cubic elemental silicon (space group Fd-3m), substitutional Cd on the Si site at the 90° Shockley partial dislocation, Burgers vector 1/6⟨112⟩, line along ⟨110⟩, glide plane (111), core structure: glide set, with the double-period reconstruction, one defect per 15.4 Å of line by HSE06 on r2SCAN geometries (remark: the same calculation in r2SCAN missed its lab check) → binding energy to the dislocation (positive if they attract, Fermi level at mid-gap, charge 0 at the core and -1 in the bulk) 1.11 eV, binding energy to the dislocation (positive if they attract, charge 0) 1.21 eV, binding energy to the dislocation (positive if they attract, charge -1) 0.98 eV, binding energy to the dislocation (positive if they attract, charge -2) 0.98 eV